According to r2SCAN+rVV10, C14H11NO2 [P-1] has a C 2p PDOS per atom integrated over occupied states of 2.7, an occupied C 2p band centre relative to the VBM of -5.35 eV, a H 1s PDOS per atom integrated over occupied states of 0.7, an occupied H 1s band centre relative to the VBM of -6.04 eV, an O 2p PDOS per atom integrated over occupied states of 4.4 and an occupied O 2p band centre relative to the VBM of -4.62 eV. At the r2SCAN+U level, FeCaP2O7 [P-1] shows a Fe 3d PDOS per atom integrated over occupied states of 6.2, an occupied Fe 3d band centre relative to the VBM of -3.28 eV, a P 3p PDOS per atom integrated over occupied states of 1.1, an occupied P 3p band centre relative to the VBM of -6.99 eV, an O 2p PDOS per atom integrated over occupied states of 5.1 and an occupied O 2p band centre relative to the VBM of -4.63 eV.